* clean amorphous HfO2, surface Hf atom (bonded to 5 O, and to O of the adsorbate; 1.7 Å below the adsorbate-free surface's top heavy atom) beside intact adsorbed MeOH, adsorption density 0.84 nm⁻²: HSE06 ΔSCF on r2SCAN+rVV10 geometries (remark: its lab check passed, but had no case like this; one small patch, and a learned potential made the glass; its calibration, in a metal, may not carry over; at best metastable, as a reacted form is lower; less sure for a transition metal in a compound) EB(Hf 4f7/2) (adsorbate-free surface E_vac = 0, calibrated to one experimental line) 22.35 eV